DFT results

Q: What does BLYP give for a substitutional indium impurity at the silicon site (In_Si) (site 2 of 3) in trigonal TaSiC₂ (space group P3m1) (1 out of 12)?
A: The density of states within about 0.4 eV of the Fermi level is 0.226 states/eV per atom.

Q: What does MACE-MPA-0+D3(BJ) (machine-learned potential) give for a sheet of Al2InGaTeSe3 (space group Cm) (1 layer)?
A: The cleavage energy is 0.25 J/m².

Q: What does PBEsol give for the (0001) surface of hexagonal tungsten disilicide (space group P6₂22) (11.0-Å-thick slab)?
A: The work function is 4.40 eV.
Experiment gives WSi2 (I4/mmm) a work function of 4.62 eV.

Task: estimate the r²SCAN result for a neutral vanadium antisite on the tungsten site (site 2 of 3) in orthorhombic W₃VS₈ (space group Pmm2) (24-atom host supercell, chemical potentials taken from the elemental phases) (remark: doubtful: it includes the strain energy of another functional's geometry).
Answer: formation energy -0.17 eV